Calculated properties

compound & space group & system & method & result \\
\hline
3C-SiC & No. 216 & defect pair of boron incorporated on the carbon sublattice and boron incorporated on the silicon sublattice, 3C polytype, charge -1, C3v symmetry, atom: the defect's B nearest to C, with 3 C and 1 B as neighbours & r2SCAN & ωE (stiffest axis, all other atoms clamped) 642 cm^-1; ν̃_E (intermediate-stiffness axis, all other atoms fixed) 641 cm^-1; lowest vibrational wavenumber from the single-atom partial Hessian (all other atoms frozen) 558 cm^-1 \\
wurtzite AlN & P63mc & P on Al's site, charge +2, C3v symmetry, atom: the defect's P, with 4 N as neighbours & HSE06 at r2SCAN's lattice & ωE (stiffest axis, all other atoms clamped) 604 cm^-1 \\
C & No. 227 & defect pair of a substitutional germanium dopant and a substitutional nitrogen dopant, charge 0, Cs symmetry, atom: the defect's N, with 2 C and 1 Ge as neighbours & HSE06 at r2SCAN's lattice & ωE (stiffest axis, all other atoms clamped) 1069 cm^-1 \\
β-Ga2O3 & - & defect pair of germanium incorporated on the gallium sublattice and nitrogen incorporated on the oxygen sublattice, charge 0, at a 4-fold site of Ga and a 4-fold site of O, Cs symmetry, atom: the defect's N, with 1 Ge and 3 Ga as neighbours & r2SCAN & ωE (stiffest axis, all other atoms clamped) 818 cm^-1; ν̃_E (intermediate-stiffness axis, all other atoms fixed) 579 cm^-1; lowest vibrational wavenumber from the single-atom partial Hessian (all other atoms frozen) 533 cm^-1 \\
sapphire (Al2O3) & - & defect pair of carbon incorporated on the oxygen sublattice and nitrogen incorporated on the oxygen sublattice, charge 0, C1 symmetry, atom: the defect's C, with 1 N and 4 Al as neighbours & r2SCAN & ωE (stiffest axis, all other atoms clamped) 861 cm^-1; ν̃_E (intermediate-stiffness axis, all other atoms fixed) 653 cm^-1; lowest vibrational wavenumber from the single-atom partial Hessian (all other atoms frozen) 552 cm^-1 \\
BN & No. 216 & carbon incorporated on the boron sublattice, charge +1, Td symmetry, atom: the defect's C, with 4 N as neighbours & r2SCAN & ωE (stiffest axis, all other atoms clamped) 953 cm^-1; ν̃_E (intermediate-stiffness axis, all other atoms fixed) 950 cm^-1; lowest vibrational wavenumber from the single-atom partial Hessian (all other atoms frozen) 942 cm^-1 \\